Computed values

[r2SCAN on HSE06 geometries] monoclinic ZrO2 in P21/c, Al on Zr's site next to N on O's site, charge -1, spin 1/2, on the O site with 3 Zr at a mean 2.09 Å, about C1 symmetry, nucleus: Zr with 6 O at 2.05 to 2.31 Å and 1 N at 2.22 Å, 2.22 Å from the atom with the most spin (remark: this charge is never the stable one; the isotropic part is numerically unsure by about 3 MHz; the isotropic part lacks core polarization; in a test radical the isotropic part was over 25% off the all-electron value): isotropic hyperfine parameter a for zirconium-91 = 14.9 MHz